DFT results

Rb$_2$PtS$_2$(011) (Immm) on MgCl$_2$(0001) (P$\bar{3}$m1) / r²SCAN+rVV10 / work of separation 0.221 J m⁻² / minimum distance across the interface d$_{min}$ 3.40 Å / dipole-induced potential shift at the interface -0.00365 eV
Hf$_3$Te$_2$(001) (I4/mmm) on In(001) (I4/mmm) / r²SCAN+rVV10 / work of separation 0.485 J m⁻² / minimum distance across the interface d$_{min}$ 3.28 Å / contact potential across the interface 0.0480 eV